| Crystal | Case | Theory | Remark | Isotropic ²⁹Si hyperfine coupling a [MHz] | Axial ²⁹Si hyperfine coupling b (A∥ = a + 2b) [MHz] |
|---|---|---|---|---|---|
| 4H-silicon carbide | fluorine substituting for carbon paired with aluminum substituting for silicon, 4H polytype, charge +1, spin 1/2, on the hexagonal site of Si and the quasi-cubic site of C, about Cs symmetry, nucleus: Si with 3 C at 1.83 to 1.85 Å, with the most spin, mean of 2 alike | PBEsol on HSE06 geometries | this charge is never the stable one; the isotropic part lacks core polarization | -90.1 | -30.1 |